First-principles data

DFT-PBEsol run on Al2NP (space group P3m1, No. 156), at 2.5 GPa (remark: without LO-TO splitting) finished: top zone-centre optical mode = 655 cm^-1
DFT-r2SCAN run on ScPtAg2 (space group P4/mmm, No. 123), at 10 GPa (remark: without LO-TO splitting) finished: top zone-centre optical mode = 233 cm^-1
DFT-r2SCAN run on NaCl2 (space group I4/mmm) (remark: without LO-TO splitting) finished: top zone-centre optical mode = 468 cm^-1
PET-MAD-S 1.6 (machine-learned potential) run on RhGaS (space group Pmn21), -1% uniaxial strain along [010] (remark: without LO-TO splitting) finished: top zone-centre optical mode = 386 cm^-1
SevenNet-0 (machine-learned potential) run on AuPd5As (space group P4/mmm, No. 123) (remark: without LO-TO splitting) finished: top zone-centre optical mode = 188 cm^-1
DFT-HSE06 run on Mn5Fe (space group P-62m, No. 189) (remark: without LO-TO splitting) finished: top zone-centre optical mode = 275 cm^-1
DFT-r2SCAN run on CaHf2Pt2 (space group I4/mmm) (remark: without LO-TO splitting) finished: top zone-centre optical mode = 188 cm^-1
DFT-PBEsol run on L12 TaIr3, at 8 GPa (remark: without LO-TO splitting) finished: top zone-centre optical mode = 189 cm^-1
HSE06+D3(BJ) run on Bi3SbS4Br4 (space group P1, No. 1), (100) in-plane biaxial strain of +2.4% (remark: without LO-TO splitting) finished: top zone-centre optical mode = 335 cm^-1
DFT-r2SCAN run on orthorhombic CrB (remark: without LO-TO splitting) finished: top zone-centre optical mode = 835 cm^-1
DFT-r2SCAN run on KNbTe2 (space group P63/mmc, No. 194) (remark: without LO-TO splitting) finished: top zone-centre optical mode = 255 cm^-1
PET-MAD-S 1.6 (machine-learned potential) run on AlBNAs (space group Pmm2, No. 25), cell parameters taken from AlBNP (remark: doubtful: it relaxed to a cell whose proportions differ from the given one's by over 8%; without LO-TO splitting) finished: top zone-centre optical mode = 840 cm^-1